DFT results

HSE06 predicts that Cs2 I5 Sc1 (P4/mmm) (under uniaxial strain of -1.5% in the [001] direction) has an average lateral strain of 0.387 %.